Cu in Fm-3m, Ta-Cl pair (Ta on Cu's site and Cl on Cu's site), 108-site supercell, 4.96 Å apart, on lattice sites 5.05 Å apart, sharing 1 host neighbour; r2SCAN; V_rel(pair) − ΣV_rel(isolated defects): 0.1 Å^3; maximum displacement d_max of the host atoms: 0.11 Å; Bader charge on Ta: 1.17 e; minimum Ta-Cu distance: 2.54 Å; offset Δr(Ta) from the lattice site: 0.01 Å; Bader charge on Cl: -0.61 e
cubic aluminium in Fm-3m, Cu-S complex (substitutional Cu and off-center substitutional S on two Al sites), 4.10 Å pair in a 108-site cell, parent sites 4.88 Å apart, 2 host atoms common to both first shells, S–Al coordination number 3; r2SCAN; V_rel(pair) − ΣV_rel(isolated defects): 0.9 Å^3; maximum displacement d_max of the host atoms: 0.14 Å; Bader charge on Cu: -0.89 e; minimum Cu-Al distance: 2.67 Å; offset Δr(Cu) from the lattice site: 0.09 Å; Bader charge on S: -1.80 e
cubic iridium in Fm-3m, Ti-O complex (substitutional Ti and off-center substitutional O on two Ir sites), 1.87 Å pair in a 108-site cell, parent sites 2.72 Å apart, 2 host atoms common to both first shells, O–Ir coordination number 2; r2SCAN; V_rel(pair) − ΣV_rel(isolated defects): -0.1 Å^3; maximum displacement d_max of the host atoms: 0.12 Å; Bader charge on Ti: 1.68 e; minimum Ti-Ir distance: 2.68 Å; offset Δr(Ti) from the lattice site: 0.04 Å; Bader charge on O: -0.90 e
Ta in Im-3m, H-N pair (interstitial H and interstitial N), 108-site supercell, 2.13 Å apart, sharing 3 host neighbours, H beside 4 Ta, N beside 6 Ta; r2SCAN; V_rel(pair) − ΣV_rel(isolated defects): 0.0 Å^3; maximum displacement d_max of the host atoms: 0.38 Å; Bader charge on H: -0.66 e; minimum H-Ta distance: 1.82 Å; Bader charge on N: -1.73 e; minimum N-Ta distance: 2.01 Å
Rh in Fm-3m, Al-C pair (Al on Rh's site and interstitial C), 108-site supercell, 4.27 Å apart, sharing 1 host neighbour, C beside 6 Rh; r2SCAN; V_rel(pair) − ΣV_rel(isolated defects): -0.2 Å^3; maximum displacement d_max of the host atoms: 0.12 Å; Bader charge on Al: 2.08 e; minimum Al-Rh distance: 2.62 Å; offset Δr(Al) from the lattice site: 0.02 Å; Bader charge on C: -0.56 e
cubic metallic silver in Fm-3m, substitutional Cu-In pair (both on Ag sites), 5.02 Å pair in a 108-site cell, parent sites 5.03 Å apart, 2 host atoms common to both first shells; r2SCAN; V_rel(pair) − ΣV_rel(isolated defects): 0.6 Å^3; maximum displacement d_max of the host atoms: 0.07 Å; Bader charge on Cu: 0.10 e; minimum Cu-Ag distance: 2.84 Å; offset Δr(Cu) from the lattice site: 0.01 Å; Bader charge on In: 0.46 e
NiSi in Pnma, Pt-Pt pair (Pt on Ni's site), MnP type structure, 96-site supercell, 3.88 Å apart, on lattice sites 3.85 Å apart, sharing 2 host neighbours; r2SCAN; V_rel(pair) − ΣV_rel(isolated defects): 0.4 Å^3; maximum displacement d_max of the host atoms: 0.13 Å; Bader charge on Pt: -1.64 e; minimum Pt-Si distance: 2.36 Å; offset Δr(Pt) from the lattice site: 0.03 Å
cubic molybdenum in Im-3m, Ti_Mo + N_i defect complex, supercell of 108 sites, pair distance 1.89 Å, 4 shared host neighbours, N with 5 neighbouring Mo; r2SCAN; V_rel(pair) − ΣV_rel(isolated defects): -1.0 Å^3; maximum displacement d_max of the host atoms: 0.32 Å; Bader charge on Ti: 1.26 e; minimum Ti-Mo distance: 2.62 Å; offset Δr(Ti) from the lattice site: 0.35 Å; Bader charge on N: -1.55 e
hexagonal elemental ruthenium in P6_3/mmc, Ti_Ru + C_i defect complex, supercell of 96 sites, pair distance 3.34 Å, 3 shared host neighbours, C with 6 neighbouring Ru; r2SCAN; V_rel(pair) − ΣV_rel(isolated defects): -0.2 Å^3; maximum displacement d_max of the host atoms: 0.11 Å; Bader charge on Ti: 1.43 e; minimum Ti-Ru distance: 2.64 Å; offset Δr(Ti) from the lattice site: 0.04 Å; Bader charge on C: -0.84 e
cubic ruthenium monoaluminide in Pm-3m, O–O interstitial–interstitial complex, CsCl type structure, 108-site supercell, 2.83 Å apart, sharing no host neighbours, each O beside 2 Al; r2SCAN; V_rel(pair) − ΣV_rel(isolated defects): 0.8 Å^3; maximum displacement d_max of the host atoms: 0.31 Å; Bader charge on O: -1.44 e; minimum O-Al distance: 1.80 Å
tetragonal copper dialuminide in I4/mcm, C-H interstitial pair, structure: θ phase, supercell: 96 sites, pair distance: 3.86 Å, shared host neighbors: 1, Al neighbors: 5 for C, 2 for H; r2SCAN; V_rel(pair) − ΣV_rel(isolated defects): -1.5 Å^3; maximum displacement d_max of the host atoms: 0.46 Å; Bader charge on C: -2.86 e; minimum C-Al distance: 1.95 Å; Bader charge on H: -0.89 e; minimum H-Al distance: 1.66 Å